{"formula": "ordered GaSe0.5S0.5", "sg": "#156", "case": "2D slab, 3-layer", "xc": "DFT-LDA", "remark": "doubtful", "ionization potential [eV]": 5.1}
{"formula": "ordered AlAs0.5Sb0.5", "sg": "#156", "case": "(11-20)-oriented surface, 6.3-Å-thick slab", "xc": "r²SCAN", "ionization potential [eV]": 5.3}
{"formula": "Ag2O", "case": "(111) film, about 8 Å thick, with S for the outermost O", "xc": "revPBE", "ionization potential [eV]": 5.4}
{"formula": "ordered W0.5Mo0.5S2", "case": "Se_{S} defect (next to 1 Mo and 2 W) in a sheet, 1 in every 24 substituted", "xc": "GGA-PBEsol", "remark": "doubtful", "ionization potential [eV]": 5.8}
{"formula": "Cd2Te3Zn", "sg": "#119", "case": "(100)-oriented surface, 6.7-Å-thick slab", "xc": "GGA-PBEsol", "ionization potential [eV]": 5.2}
{"formula": "CoLiO4P", "sg": "#82", "case": "(100)-oriented surface, 7.1-Å-thick slab", "xc": "GGA-PBEsol", "ionization potential [eV]": 5.7}
{"formula": "Ge2ScSbTe5", "sg": "Cm", "case": "(010) surface, 8.9 Å film", "xc": "GGA-PBEsol", "ionization potential [eV]": 4.7}
{"formula": "BiSbSe2Te", "case": "neutral Se vacancy (next to 2 Bi and 1 Sb) in a sheet, 20-atom cell", "xc": "GGA-PBEsol", "ionization potential [eV]": 5.1}